DFT results

We ran PBE0-D3(BJ)//ωB97X-D3(BJ) on an intermediate species in the vapor-phase ligand exchange of IrCl(CO)₃ with SiH(CH₃)₃ producing IrH(CO)₃ and SiCl(CH₃)₃ (on the singlet surface, with no reacting bonds present except the existing Ir–Cl and the new Ir–H) (remark: not checked against measurements) and found that its relative enthalpy ΔH at 298 K (isolated reactants taken as zero) is -61.9 kJ/mol.
When the encounter complex for gas-phase conversion of NbH₃F₂ and BH₃ into NbH₄F and BH₂F by ligand exchange (in the singlet electronic state) is calculated with r2SCAN-D4//ωB97X-D3(BJ) (remark: not checked against measurements), the relative enthalpy ΔH at 298 K (isolated reactants taken as zero) is -178.1 kJ/mol.
When the reactant complex of the gas-phase protolysis Ti(N(CH3)2)4 + CH3CH(CH3)OH → Ti(CH3CH(CH3)O)(N(CH3)2)3 + HN(CH3)2 (in the singlet electronic state) is calculated with ωB97M-V//ωB97X-D3(BJ) (remark: not checked against measurements), the relative enthalpy ΔH at 298 K (isolated reactants taken as zero) is -31.0 kJ/mol.
When the encounter complex for gas-phase conversion of ScHCl₂ and BH₃ into ScH₂Cl and BH₂Cl by ligand exchange (in the singlet electronic state) is calculated with PW6B95-D3(BJ)//ωB97X-D3(BJ) (remark: not checked against measurements), the relative enthalpy ΔH at 298 K (isolated reactants taken as zero) is -247.3 kJ/mol.
We ran PW6B95-D3(BJ)//ωB97X-D3(BJ) on the encounter complex for gas-phase conversion of TiH₃I and BH₃ into TiH₄ and BH₂I by ligand exchange (in the singlet electronic state) (remark: not checked against measurements) and found that its relative enthalpy ΔH at 298 K (isolated reactants taken as zero) is -256.2 kJ/mol.
When the encounter complex for gas-phase conversion of Nb(CH₃)Cl₄ and Al(CH₃)₃ into Nb(CH₃)₂Cl₃ and Al(CH₃)₂Cl by ligand exchange (in the singlet electronic state) is calculated with ωB97M-V//ωB97X-D3(BJ) (remark: not checked against measurements), the relative enthalpy ΔH at 298 K (isolated reactants taken as zero) is -29.4 kJ/mol.
When the GaF₃···H₂O₂ precursor complex on the gas-phase protolysis pathway to Ga(OOH)F₂ + HF (in the singlet electronic state) is calculated with r2SCAN-D4//ωB97X-D3(BJ) (remark: not checked against measurements), the relative enthalpy ΔH at 298 K (isolated reactants taken as zero) is -107.1 kJ/mol.
When the product complex of the gas-phase silylation Sc(N(CH3)2)3 + Si2H6 → Sc(N(CH3)2)2(SiH3) + SiH3N(CH3)2 (singlet) is calculated with PW6B95-D3(BJ)//ωB97X-D3(BJ) (remark: not checked against measurements), the relative enthalpy ΔH at 298 K (isolated reactants taken as zero) is -79.7 kJ/mol.
When the reactant complex of the gas-phase oxidative addition Rh(EtCp)(CO) + H2O → RhH(EtCp)(OH)(CO) (in the singlet electronic state) is calculated with PBE0-D3(BJ)//ωB97X-D3(BJ) (remark: not checked against measurements), the relative enthalpy ΔH at 298 K (isolated reactants taken as zero) is -68.5 kJ/mol.
We ran PBE0-D3(BJ)//ωB97X-D3(BJ) on an intermediate species in the vapor-phase ligand exchange of TaH₂Cl₃ with BH₃ producing TaH₃Cl₂ and BH₂Cl (spin singlet, original and newly formed bonds coexisting) (remark: not checked against measurements) and found that its relative enthalpy ΔH at 298 K (isolated reactants taken as zero) is -101.1 kJ/mol.
We ran PW6B95-D3(BJ)//ωB97X-D3(BJ) on the reactant complex of the gas-phase reaction Hf(CH3CH(CH3)O)4 + SiH3NHSiH3 → Hf(CH3CH(CH3)O)3(N(SiH3)2) + CH3CH(CH3)OH (singlet; second reactant: a molecular model of an imide bridge; surface modeled: silicon nitride) (remark: not checked against measurements) and found that its relative enthalpy ΔH at 298 K (isolated reactants taken as zero) is -61.9 kJ/mol.
We ran ωB97M-V//ωB97X-D3(BJ) on an intermediate of the gas-phase insertion SiHCl3 + GeH2 → GeH3SiCl3 (singlet, with both the old and the new bonds, off the path) (remark: not checked against measurements) and found that its relative enthalpy ΔH at 298 K (isolated reactants taken as zero) is -34.8 kJ/mol.
When the reactant complex of the gas-phase oxygen transfer MoCp(CO)(NO) + N2O → MoOCp(CO)(NO) + N2 (singlet) is calculated with PBE0-D3(BJ)//ωB97X-D3(BJ) (ωB97X-V for some structures) (remark: not checked against measurements), the relative enthalpy ΔH at 298 K (isolated reactants taken as zero) is -111.6 kJ/mol.
When the reactant complex of the gas-phase protolysis RuCl2(CO)3 + CH3OH → Ru(CH3O)Cl(CO)3 + HCl (singlet) is calculated with ωB97M-V//ωB97X-D3(BJ) (remark: not checked against measurements), the relative enthalpy ΔH at 298 K (isolated reactants taken as zero) is -127.7 kJ/mol.
We ran PW6B95-D3(BJ)//ωB97X-D3(BJ) on the product complex of the gas-phase abstraction Ru(C6H6)(chd) + F → Ru(cyclo[CH2CHCHCHCHCH])(C6H6) + HF (doublet; chd: 1,3-cyclohexadiene) (remark: not checked against measurements) and found that its relative enthalpy ΔH at 298 K (isolated reactants taken as zero) is -241.3 kJ/mol.
We ran r2SCAN-D4//ωB97X-D3(BJ) on the RhCl₃···(CH₃)₂NNH₂ reactant complex on the gas-phase protonolysis pathway to Rh(CH₃N(CH₃)NH)Cl₂ + HCl (in the singlet electronic state) (remark: not checked against measurements; a ground state's spin is unsure) and found that its relative enthalpy ΔH at 298 K (isolated reactants taken as zero) is -191.9 kJ/mol.
We ran ωB97M-V//ωB97X-D3(BJ) on the reactant complex of the gas-phase protolysis TiCpCl3 + N2H4 → Ti(NH2NH)Cl3 + CpH (in the singlet electronic state) (remark: not checked against measurements) and found that its relative enthalpy ΔH at 298 K (isolated reactants taken as zero) is -51.9 kJ/mol.
We ran r2SCAN-D4//ωB97X-D3(BJ) on the product complex of the gas-phase ligand exchange ReF6 + Al(C2H5)3 → Re(C2H5)F5 + Al(C2H5)2F (doublet) (remark: not checked against measurements; strong spin-orbit coupling is left out) and found that its relative enthalpy ΔH at 298 K (isolated reactants taken as zero) is -220.8 kJ/mol.
When the reactant complex of the gas-phase oxidative addition CuCp + HCl → CuHCpCl (singlet) is calculated with r2SCAN-D4//ωB97X-D3(BJ) (remark: not checked against measurements), the relative enthalpy ΔH at 298 K (isolated reactants taken as zero) is -87.1 kJ/mol.
When the product-complex minimum on the gas-phase potential energy surface for the protolysis Nb(CH₃O)₅ + HI → Nb(CH₃O)₄I + CH₃OH (in the singlet electronic state) is calculated with ωB97M-V//ωB97X-D3(BJ) (remark: not checked against measurements), the relative enthalpy ΔH at 298 K (isolated reactants taken as zero) is -96.9 kJ/mol.
When the encounter complex for gas-phase conversion of ScHCl₂ and AlH₃ into ScH₂Cl and AlH₂Cl by ligand exchange (in the singlet electronic state) is calculated with PBE0-D3(BJ)//ωB97X-D3(BJ) (remark: not checked against measurements), the relative enthalpy ΔH at 298 K (isolated reactants taken as zero) is -191.1 kJ/mol.
When the reactant complex of the gas-phase protolysis MoHCp(CO)3 + HCOOH → Mo(HCOO)Cp(CO)3 + H2 (in the singlet electronic state) is calculated with PW6B95-D3(BJ)//ωB97X-D3(BJ) (remark: not checked against measurements), the relative enthalpy ΔH at 298 K (isolated reactants taken as zero) is -19.1 kJ/mol.
When the product complex of the gas-phase ligand exchange Ta(CH3O)5 + Al(CH3)3 → Ta(CH3O)4(CH3) + Al(CH3O)(CH3)2 (singlet) is calculated with PW6B95-D3(BJ)//ωB97X-D3(BJ) (remark: not checked against measurements), the relative enthalpy ΔH at 298 K (isolated reactants taken as zero) is -184.0 kJ/mol.
When the encounter complex for gas-phase conversion of MoO₂Br₂ and Ga(CH₃)₃ into MoO₂(CH₃)Br and Ga(CH₃)₂Br by ligand exchange (in the singlet electronic state) is calculated with PW6B95-D3(BJ)//ωB97X-D3(BJ) (remark: not checked against measurements), the relative enthalpy ΔH at 298 K (isolated reactants taken as zero) is -27.4 kJ/mol.
We ran PW6B95-D3(BJ)//ωB97X-D3(BJ) on the MoO₂Cl₂···CH₃CH₂OH precursor complex on the gas-phase protolysis pathway to MoO₂(CH₃CH₂O)Cl + HCl (in the singlet electronic state) (remark: not checked against measurements) and found that its relative enthalpy ΔH at 298 K (isolated reactants taken as zero) is -45.1 kJ/mol.
We ran ωB97M-V//ωB97X-D3(BJ) on the reactant complex of the gas-phase oxidative addition RhH(CO)3 + PH3 → RhH2(PH2)(CO)3 (singlet) (remark: not checked against measurements) and found that its relative enthalpy ΔH at 298 K (isolated reactants taken as zero) is -70.0 kJ/mol.
When the reactant complex of the gas-phase oxygen transfer Ru(CH3)Cp(CO) + N2O → RuO(CH3)Cp(CO) + N2 (in the singlet electronic state) is calculated with PW6B95-D3(BJ)//ωB97X-D3(BJ) (remark: not checked against measurements), the relative enthalpy ΔH at 298 K (isolated reactants taken as zero) is -20.7 kJ/mol.
When the reactant complex of the gas-phase abstraction Pt(MeCp)(CH3)3 + F → Pt(MeCp)(CH2)(CH3)2 + HF (doublet) is calculated with r2SCAN-D4//ωB97X-D3(BJ) (remark: not checked against measurements), the relative enthalpy ΔH at 298 K (isolated reactants taken as zero) is -220.0 kJ/mol.
When the reactant complex of the gas-phase protolysis MoO2(acac)2 + N2H4 → MoO2(NH2NH)(acac) + Hacac (singlet; Hacac: acetylacetone (enol), acac: acetylacetonate) is calculated with PBE0-D3(BJ)//ωB97X-D3(BJ) (remark: not checked against measurements), the relative enthalpy ΔH at 298 K (isolated reactants taken as zero) is -33.5 kJ/mol.
When the encounter complex for gas-phase conversion of HfH₃(CH₃O) and BH₃ into HfH₄ and BH₂OCH₃ by ligand exchange (in the singlet electronic state) is calculated with ωB97M-V//ωB97X-D3(BJ) (remark: not checked against measurements), the relative enthalpy ΔH at 298 K (isolated reactants taken as zero) is -228.9 kJ/mol.
We ran ωB97M-V//ωB97X-D3(BJ) on the reactant complex of the gas-phase protolysis Ru(NH2)Cl3 + NH3 → Ru(NH2)2Cl2 + HCl (singlet) (remark: not checked against measurements) and found that its relative enthalpy ΔH at 298 K (isolated reactants taken as zero) is -134.1 kJ/mol.
When the encounter complex for gas-phase conversion of ScBr₃ and SiF₄ into ScBr₂F and SiBrF₃ by ligand exchange (in the singlet electronic state) is calculated with ωB97M-V//ωB97X-D3(BJ) (remark: not checked against measurements), the relative enthalpy ΔH at 298 K (isolated reactants taken as zero) is -51.7 kJ/mol.